Relaxed structures from a DFT study of Zn on Ga's site at the Ga core of the 90° Shockley partial in GaSb (F-43m)

They can include metastable forms and reference structures, such as a clean host or a free molecule. Learned potentials proposed many of the starting structures, and made any amorphous part.

The defect in the dipole's cell (Ga287Sb288Zn, charge +1), relaxed in r2SCAN:
576
Lattice="21.2393 -21.3152 0.0118 23.7565 21.3152 -0.032 0 0 17.3492" pbc="T T T"
Sb 22.126 -18.209 0.021
Ga 24.601 -17.309 0.02
Sb 24.489 -14.653 0.013
Sb 16.975 -14.644 0.014
Ga 19.485 -13.756 0.016
Ga 26.953 -13.719 0.003
Sb 11.88 -11.103 0.023
Sb 19.445 -11.094 0.009
Sb 26.919 -11.076 -0.001
Ga 21.953 -10.212 0.005
Sb 21.985 -7.551 0.001
Ga 24.492 -6.657 -0.003
Ga 31.917 -6.699 0.012
Ga 9.322 -6.608 0.02
Sb 24.611 -3.995 -0.007
Sb 31.967 -4.05 0.01
Sb 9.25 -3.937 0.025
Ga 4.159 -3.102 0.026
Ga 1.242 0.449 0.048
Ga 15.511 0.698 0.003
Sb 8.265 3.122 -0.008
Sb 22.85 3.106 -0.015
Sb 38.352 3.059 0.007
Ga 25.378 4.018 -0.011
Ga 40.849 4.012 -0.006
Sb 33.096 6.602 0.023
Sb 18.047 6.684 -0.01
Sb 25.498 6.674 -0.007
Ga 35.628 7.517 -0.004
Ga 20.541 7.559 -0.012
Ga 28.023 7.554 -0.001
Sb 13.126 10.19 -0.017
Sb 20.568 10.206 -0.004
Sb 28.067 10.218 -0.002
Ga 15.609 11.051 0.02
Ga 23.057 11.106 -0.01
Ga 30.587 11.106 0.014
Sb 23.025 13.762 -0.01
Sb 30.57 13.779 -0.001
Ga 18.057 14.574 -0.017
Ga 25.518 14.657 -0.01
Sb 25.418 17.314 -0.013
Ga 20.407 18.181 -0.014
Sb 3.791 -0.447 0.121
Ga 8.755 0.466 0.095
Ga 33.074 3.909 0.067
Sb 15.585 13.686 0.064
Ga 34.468 -3.261 0.185
Sb 34.988 -0.683 0.692
Sb 37.625 -0.658 1.92
Ga 11.938 0.696 1.883
Sb 13.213 -3.913 2.043
Sb 30.619 -11.077 2.149
Ga 13.168 -6.598 2.114
Ga 15.82 -3.123 2.127
Sb 31.106 -0.497 2.115
Sb 23.732 -0.447 2.137
Ga 18.826 0.453 2.145
Ga 26.283 0.465 2.083
Ga 42.518 0.469 2.145
Sb 26.633 3.109 2.143
Sb 11.763 3.298 2.106
Ga 7.03 4.064 2.137
Ga 9.399 7.617 2.111
Sb 18.391 -18.197 2.182
Ga 20.881 -17.297 2.187
Sb 20.754 -14.645 2.18
Sb 28.183 -14.614 2.161
Ga 15.658 -13.804 2.182
Ga 23.246 -13.758 2.178
Sb 15.651 -11.116 2.174
Sb 23.202 -11.103 2.17
Ga 33.123 -10.28 2.157
Ga 10.62 -10.179 2.197
Ga 18.176 -10.222 2.18
Ga 25.689 -10.204 2.17
Sb 33.114 -7.656 2.161
Sb 25.715 -7.552 2.164
Sb 10.627 -7.482 2.187
Sb 18.215 -7.548 2.182
Ga 20.742 -6.668 2.171
Ga 28.207 -6.668 2.157
Sb 5.47 -3.962 2.203
Sb 20.868 -4.004 2.173
Sb 28.303 -4.013 2.156
Ga 38.007 -3.272 2.167
Ga 30.799 -3.154 2.182
Ga 23.395 -3.097 2.158
Ga 7.98 -3.012 2.227
Sb 16.272 -0.472 2.207
Sb 4.599 3.101 2.18
Sb 19.118 3.101 2.152
Ga 36.936 3.854 2.168
Ga 21.632 4.001 2.151
Ga 29.206 3.969 2.155
Ga 14.263 4.094 2.177
Sb 29.293 6.642 2.159
Sb 36.884 6.563 2.157
Sb 14.326 6.722 2.158
Sb 21.753 6.656 2.158
Ga 16.825 7.544 2.168
Ga 31.839 7.5 2.205
Ga 24.256 7.564 2.159
Sb 16.843 10.18 2.183
Sb 24.302 10.223 2.162
Sb 31.865 10.194 2.18
Ga 19.322 11.078 2.166
Ga 26.81 11.118 2.163
Sb 19.288 13.726 2.166
Sb 26.793 13.782 2.162
Ga 21.763 14.631 2.159
Ga 29.304 14.687 2.17
Sb 21.656 17.284 2.151
Ga 24.125 18.191 2.151
Sb 23.78 20.849 2.166
Ga 35.589 -6.813 2.273
Ga 5.119 0.462 2.259
Sb 34.288 3.008 2.29
Sb 35.563 -4.184 2.373
Sb 7.736 -0.341 2.414
Ga 33.551 0.443 2.607
Sb 12.644 -0.457 4.133
Sb 41.231 -0.468 4.248
Ga 29.875 0.45 4.234
Ga 38.657 0.448 4.202
Sb 16.971 -14.659 4.345
Sb 24.479 -14.657 4.349
Ga 19.483 -13.77 4.346
Ga 26.953 -13.762 4.346
Sb 19.449 -11.109 4.341
Sb 26.903 -11.117 4.337
Ga 14.396 -10.181 4.338
Ga 21.956 -10.221 4.338
Ga 29.38 -10.239 4.326
Sb 21.991 -7.562 4.332
Sb 29.379 -7.61 4.328
Sb 14.412 -7.489 4.318
Ga 31.881 -6.846 4.33
Ga 24.492 -6.659 4.329
Ga 16.955 -6.627 4.344
Sb 31.883 -4.23 4.326
Sb 24.611 -4.003 4.321
Ga 12.036 -3.079 4.27
Ga 19.615 -3.096 4.33
Ga 27.114 -3.104 4.319
Sb 27.387 -0.451 4.291
Ga 1.262 0.456 4.331
Ga 22.508 0.457 4.32
Sb 15.433 3.122 4.313
Sb 22.853 3.104 4.316
Sb 38.32 3.091 4.321
Ga 17.932 3.996 4.331
Ga 25.386 4.008 4.31
Ga 40.845 3.998 4.31
Ga 10.602 4.193 4.335
Sb 18.028 6.645 4.336
Sb 25.508 6.671 4.32
Sb 10.628 6.8 4.286
Ga 20.521 7.536 4.327
Ga 35.629 7.498 4.338
Ga 13.12 7.601 4.333
Ga 28.034 7.56 4.322
Sb 13.118 10.223 4.334
Sb 20.558 10.186 4.329
Sb 28.083 10.232 4.326
Ga 23.045 11.094 4.331
Ga 30.607 11.135 4.339
Sb 23.014 13.749 4.329
Sb 30.613 13.822 4.334
Ga 18.055 14.595 4.344
Ga 25.505 14.642 4.327
Sb 25.393 17.297 4.322
Ga 20.413 18.196 4.315
Sb 22.13 -18.207 4.355
Ga 24.604 -17.306 4.361
Sb 11.881 -11.118 4.359
Ga 9.38 -6.526 4.368
Sb 39.22 -4.074 4.36
Sb 17.043 -3.948 4.352
Sb 9.381 -3.816 4.376
Ga 4.122 -3.115 4.357
Sb 3.777 -0.454 4.356
Sb 19.939 -0.443 4.369
Ga 15.131 0.482 4.397
Sb 30.433 3.064 4.351
Sb 8.174 3.236 4.359
Sb 33.09 6.589 4.406
Ga 15.618 11.034 4.362
Sb 15.604 13.659 4.403
Ga 34.293 -3.288 4.538
Ga 33.057 3.895 4.465
Ga 8.787 0.675 4.727
Sb 33.806 -0.694 5.063
Ga 11.018 0.672 5.846
Sb 31.154 -0.668 6.254
Sb 37.673 -0.506 6.437
Ga 42.498 0.452 6.421
Sb 11.799 3.165 6.417
Sb 18.361 -18.21 6.516
Ga 20.859 -17.314 6.521
Sb 20.74 -14.658 6.519
Sb 28.175 -14.606 6.535
Ga 15.708 -13.757 6.515
Ga 23.233 -13.771 6.52
Sb 15.678 -11.088 6.5
Sb 23.189 -11.115 6.511
Sb 30.62 -11.077 6.499
Ga 33.114 -10.251 6.518
Ga 10.621 -10.183 6.528
Ga 18.197 -10.208 6.505
Ga 25.676 -10.217 6.503
Sb 25.697 -7.568 6.5
Sb 33.11 -7.625 6.525
Sb 10.63 -7.488 6.533
Sb 18.232 -7.543 6.494
Ga 20.754 -6.663 6.495
Ga 28.188 -6.702 6.498
Ga 13.168 -6.586 6.51
Sb 28.254 -4.061 6.496
Sb 5.423 -4.009 6.52
Sb 20.878 -4.003 6.484
Sb 13.214 -3.895 6.517
Ga 30.745 -3.268 6.473
Ga 37.967 -3.171 6.509
Ga 7.913 -3.053 6.532
Ga 23.403 -3.099 6.487
Ga 15.804 -3.026 6.545
Sb 23.734 -0.45 6.478
Ga 26.248 0.481 6.47
Sb 4.578 3.112 6.53
Sb 19.123 3.089 6.498
Sb 26.609 3.123 6.49
Ga 14.28 4.03 6.494
Ga 21.635 3.991 6.486
Ga 29.163 4.005 6.488
Ga 37.042 3.983 6.528
Sb 21.752 6.65 6.494
Sb 36.952 6.65 6.505
Sb 14.322 6.671 6.486
Sb 29.276 6.668 6.501
Ga 16.812 7.532 6.509
Ga 24.257 7.548 6.49
Ga 31.815 7.539 6.541
Ga 9.403 7.609 6.479
Sb 16.841 10.171 6.528
Sb 24.298 10.207 6.496
Sb 31.856 10.219 6.518
Ga 19.325 11.06 6.499
Ga 26.804 11.095 6.497
Sb 19.3 13.704 6.497
Sb 26.774 13.756 6.495
Ga 21.765 14.642 6.495
Ga 29.279 14.648 6.498
Sb 21.66 17.3 6.489
Ga 24.132 18.204 6.49
Sb 23.807 20.866 6.466
Ga 35.597 -6.802 6.577
Sb 35.57 -4.172 6.645
Sb 7.327 -0.436 6.633
Ga 18.676 0.449 6.554
Ga 4.847 0.451 6.577
Sb 34.521 3.059 6.635
Ga 7.016 4.074 6.556
Sb 16.076 -0.362 6.71
Ga 35.244 0.488 6.944
Sb 11.025 -0.427 8.294
Ga 30.136 0.453 8.532
Sb 14.45 -7.538 8.649
Ga 11.702 -3.022 8.579
Sb 20.025 -0.468 8.636
Sb 27.548 -0.452 8.573
Sb 41.4 -0.468 8.634
Ga 38.914 0.432 8.557
Ga 22.533 0.46 8.632
Sb 30.468 3.094 8.629
Ga 10.669 4.098 8.608
Sb 10.635 6.724 8.627
Sb 22.112 -18.211 8.696
Ga 24.583 -17.308 8.704
Sb 24.481 -14.652 8.69
Sb 16.976 -14.647 8.69
Ga 19.486 -13.76 8.69
Ga 26.943 -13.711 8.688
Sb 11.881 -11.106 8.7
Sb 19.447 -11.098 8.68
Sb 26.914 -11.07 8.677
Ga 14.407 -10.213 8.672
Ga 21.954 -10.212 8.679
Ga 29.401 -10.189 8.665
Sb 21.986 -7.551 8.671
Sb 29.422 -7.548 8.67
Ga 16.984 -6.661 8.665
Ga 24.491 -6.655 8.669
Ga 31.917 -6.697 8.685
Ga 9.3 -6.632 8.7
Sb 39.213 -4.101 8.654
Sb 9.205 -3.969 8.709
Sb 17.109 -3.998 8.654
Sb 24.611 -3.994 8.661
Sb 31.968 -4.048 8.685
Ga 4.144 -3.106 8.704
Ga 19.658 -3.115 8.658
Ga 27.12 -3.091 8.659
Ga 1.224 0.446 8.717
Sb 8.254 3.11 8.684
Sb 22.854 3.106 8.658
Sb 38.352 3.057 8.682
Sb 15.518 3.235 8.672
Ga 33.072 3.908 8.741
Ga 25.378 4.015 8.66
Ga 40.85 4.01 8.67
Ga 17.992 4.063 8.663
Sb 33.095 6.601 8.698
Sb 18.065 6.693 8.673
Sb 25.497 6.67 8.666
Ga 28.02 7.548 8.673
Ga 35.628 7.515 8.671
Ga 13.119 7.566 8.654
Ga 20.55 7.57 8.665
Sb 13.121 10.19 8.657
Sb 20.574 10.214 8.672
Sb 28.06 10.21 8.673
Ga 15.606 11.05 8.696
Ga 23.061 11.11 8.665
Ga 30.578 11.093 8.689
Sb 15.584 13.685 8.738
Sb 23.023 13.764 8.665
Sb 30.552 13.761 8.677
Ga 18.057 14.575 8.658
Ga 25.515 14.655 8.666
Sb 25.408 17.31 8.662
Ga 20.41 18.182 8.661
Sb 3.76 -0.453 8.789
Ga 8.552 0.427 8.799
Ga 34.469 -3.26 8.86
Ga 14.925 0.676 8.971
Sb 34.99 -0.682 9.369
Ga 12.663 0.654 10.034
Sb 37.628 -0.658 10.595
Sb 13.232 -3.875 10.689
Ga 26.294 0.466 10.749
Sb 11.872 3.147 10.729
Sb 28.181 -14.616 10.834
Sb 23.199 -11.102 10.847
Sb 30.619 -11.085 10.822
Ga 33.119 -10.276 10.83
Ga 25.686 -10.199 10.848
Sb 33.112 -7.653 10.835
Sb 18.219 -7.555 10.846
Sb 25.712 -7.547 10.84
Ga 20.744 -6.67 10.841
Ga 28.204 -6.661 10.835
Ga 13.175 -6.562 10.771
Sb 20.873 -4.006 10.836
Sb 28.299 -4.007 10.831
Ga 38.008 -3.272 10.842
Ga 15.854 -3.054 10.793
Ga 23.398 -3.096 10.828
Sb 31.099 -0.496 10.788
Sb 16.436 -0.44 10.832
Sb 23.751 -0.447 10.79
Ga 18.918 0.451 10.827
Ga 42.528 0.468 10.828
Sb 19.151 3.104 10.828
Sb 26.635 3.112 10.817
Ga 36.935 3.853 10.843
Ga 21.647 4.007 10.83
Ga 29.206 3.971 10.829
Ga 7.023 4.062 10.821
Ga 14.275 4.151 10.798
Sb 29.294 6.644 10.834
Sb 36.884 6.562 10.833
Sb 21.763 6.66 10.832
Sb 14.349 6.76 10.839
Ga 9.403 7.605 10.785
Ga 16.841 7.567 10.84
Ga 24.261 7.566 10.835
Sb 24.303 10.223 10.837
Ga 19.331 11.091 10.841
Ga 26.809 11.116 10.839
Sb 19.294 13.736 10.842
Sb 26.787 13.777 10.838
Ga 21.768 14.638 10.836
Ga 29.293 14.679 10.848
Sb 21.659 17.289 10.828
Ga 24.128 18.195 10.832
Sb 18.389 -18.199 10.861
Ga 20.878 -17.299 10.868
Sb 20.752 -14.646 10.857
Ga 15.658 -13.806 10.859
Ga 23.243 -13.758 10.857
Sb 15.652 -11.118 10.851
Ga 10.622 -10.169 10.871
Ga 18.178 -10.226 10.85
Sb 10.636 -7.472 10.861
Ga 35.588 -6.813 10.947
Sb 5.454 -3.974 10.88
Ga 30.796 -3.153 10.856
Ga 7.955 -3.022 10.918
Ga 5.065 0.454 10.94
Sb 4.591 3.1 10.854
Ga 31.84 7.503 10.88
Sb 16.854 10.197 10.858
Sb 31.867 10.198 10.855
Sb 23.796 20.854 10.857
Sb 35.563 -4.183 11.048
Sb 34.286 3.008 10.964
Sb 7.637 -0.367 11.124
Ga 33.547 0.443 11.28
Sb 12.666 -0.364 12.543
Ga 12.094 -2.956 12.901
Sb 41.234 -0.467 12.927
Ga 15.149 0.438 12.938
Ga 38.659 0.448 12.878
Ga 29.871 0.451 12.911
Sb 15.439 3.103 12.934
Ga 10.645 4.109 12.924
Sb 10.645 6.739 12.929
Sb 22.132 -18.208 13.036
Ga 24.606 -17.31 13.038
Sb 16.971 -14.658 13.022
Sb 24.482 -14.66 13.026
Ga 19.482 -13.768 13.023
Ga 26.955 -13.763 13.018
Sb 11.882 -11.113 13.032
Sb 19.447 -11.107 13.016
Sb 26.903 -11.118 13.012
Ga 14.393 -10.168 13.008
Ga 21.954 -10.22 13.015
Ga 29.381 -10.241 12.995
Sb 21.989 -7.56 13.007
Sb 29.377 -7.611 13.001
Sb 14.411 -7.474 12.98
Ga 31.879 -6.846 13.005
Ga 24.489 -6.656 13.006
Ga 16.962 -6.64 13.007
Ga 9.393 -6.491 13.034
Sb 31.881 -4.23 13
Sb 39.221 -4.072 13.036
Sb 17.062 -3.971 12.996
Sb 24.609 -3.999 12.997
Sb 9.427 -3.782 13.038
Ga 4.128 -3.111 13.04
Ga 19.633 -3.105 13.002
Ga 27.112 -3.1 12.996
Sb 20.057 -0.462 13.013
Sb 27.381 -0.447 12.969
Ga 1.278 0.456 13.033
Ga 22.586 0.458 12.996
Sb 22.869 3.11 12.994
Sb 30.432 3.065 13.027
Sb 38.32 3.091 12.997
Sb 8.196 3.187 12.999
Ga 17.92 3.994 12.983
Ga 25.396 4.014 12.99
Ga 40.844 3.998 12.988
Sb 18.036 6.645 13.003
Sb 25.515 6.676 12.997
Ga 20.526 7.539 12.998
Ga 35.629 7.502 13.012
Ga 13.111 7.613 12.995
Ga 28.04 7.566 12.998
Sb 13.114 10.233 13.008
Sb 20.562 10.189 13.002
Sb 28.089 10.238 13.002
Ga 15.616 11.037 13.034
Ga 23.048 11.097 13.006
Ga 30.613 11.147 13.013
Sb 23.016 13.752 13.005
Sb 30.626 13.835 13.007
Ga 18.056 14.597 13.019
Ga 25.507 14.646 13.005
Sb 25.397 17.301 13.001
Ga 20.415 18.198 12.992
Sb 3.798 -0.45 13.078
Ga 33.056 3.897 13.14
Sb 33.09 6.592 13.081
Sb 15.604 13.662 13.078
Ga 34.291 -3.288 13.213
Ga 8.891 0.612 13.343
Sb 33.801 -0.694 13.737
Zn 11.139 0.734 14.313
Sb 31.15 -0.669 14.93
Ga 30.743 -3.269 15.149
Sb 37.668 -0.507 15.109
Ga 42.499 0.453 15.102
Sb 11.795 3.155 15.075
Ga 14.233 4.055 15.056
Sb 14.33 6.69 15.142
Ga 9.418 7.591 15.111
Sb 18.364 -18.209 15.194
Ga 20.862 -17.312 15.2
Sb 20.741 -14.656 15.196
Sb 28.189 -14.615 15.199
Ga 15.705 -13.751 15.189
Ga 23.236 -13.771 15.194
Sb 15.674 -11.08 15.172
Sb 23.189 -11.114 15.187
Sb 30.625 -11.091 15.16
Ga 10.625 -10.171 15.2
Ga 18.196 -10.207 15.182
Ga 25.677 -10.218 15.177
Ga 33.115 -10.25 15.193
Sb 25.696 -7.569 15.176
Sb 33.109 -7.624 15.201
Sb 10.637 -7.473 15.198
Sb 18.23 -7.544 15.17
Ga 20.753 -6.666 15.175
Ga 28.187 -6.704 15.172
Ga 13.17 -6.555 15.17
Sb 28.252 -4.062 15.171
Sb 5.45 -3.994 15.195
Sb 20.882 -4.007 15.164
Sb 13.206 -3.859 15.172
Ga 37.965 -3.171 15.184
Ga 15.819 -3.112 15.198
Ga 23.408 -3.099 15.168
Ga 7.949 -3.042 15.195
Sb 16.26 -0.462 15.151
Sb 23.75 -0.451 15.178
Ga 18.823 0.454 15.171
Ga 26.259 0.483 15.162
Sb 4.605 3.112 15.199
Sb 19.124 3.102 15.157
Sb 26.614 3.126 15.17
Ga 21.64 4 15.161
Ga 29.167 4.009 15.166
Ga 37.041 3.984 15.203
Ga 7.048 4.065 15.18
Sb 21.757 6.656 15.167
Sb 29.279 6.672 15.177
Sb 36.951 6.652 15.179
Ga 16.817 7.542 15.167
Ga 31.818 7.545 15.216
Ga 24.262 7.554 15.166
Sb 16.845 10.179 15.2
Sb 24.303 10.212 15.171
Sb 31.861 10.227 15.191
Ga 19.328 11.064 15.171
Ga 26.81 11.103 15.171
Sb 19.303 13.707 15.172
Sb 26.784 13.764 15.17
Ga 21.767 14.645 15.171
Ga 29.291 14.661 15.17
Sb 21.663 17.301 15.166
Ga 24.135 18.206 15.169
Sb 23.809 20.867 15.154
Ga 35.596 -6.802 15.251
Sb 35.568 -4.172 15.32
Sb 7.439 -0.42 15.323
Ga 4.932 0.457 15.288
Sb 34.52 3.06 15.309
Ga 35.24 0.488 15.617
Sb 11.388 -0.34 16.924
Ga 38.906 0.432 17.23
Ga 30.139 0.453 17.213
Ga 10.654 4.149 17.214
Ga 14.404 -10.205 17.346
Ga 29.406 -10.199 17.328
Sb 29.425 -7.556 17.34
Sb 14.44 -7.525 17.317
Ga 16.981 -6.672 17.346
Sb 39.211 -4.102 17.328
Sb 17.112 -4.008 17.336
Ga 19.662 -3.12 17.339
Ga 27.121 -3.093 17.337
Ga 11.757 -2.976 17.296
Sb 20.011 -0.471 17.334
Sb 27.552 -0.454 17.261
Sb 41.39 -0.47 17.306
Ga 22.529 0.461 17.328
Sb 30.471 3.094 17.306
Sb 15.43 3.29 17.299
Ga 17.974 4.047 17.327
Sb 10.634 6.761 17.294
Ga 13.125 7.565 17.314
